DFT results

Task: estimate the r2SCAN+rVV10 result for Ba2AuSb (Fm-3m).
Answer: hole effective mass in the heaviest direction 0.28 m₀, m*_DOS,h 1.58 m₀, VB1–VB2 splitting at the VBM 0.81 eV and minimum energy spacing between the highest and second-highest valence bands near the band edge 0.71 eV

Task: estimate the r2SCAN meta-GGA result for AlCmO3 (No. 167).
Answer: hole effective mass in the heaviest direction 2.28 m₀, m*_DOS,h 9.38 m₀, VB1–VB2 splitting at the VBM 0.77 eV and minimum energy spacing between the highest and second-highest valence bands near the band edge 0.01 eV